3C-SiC was studied in r2SCAN (remark: One structure of this formula that might lie lower, SiC (space group R3m, with 98 atoms in its primitive cell), went uncalculated, so the energy above the hull may be too low), where its hull distance equals 0.0 meV atom⁻¹.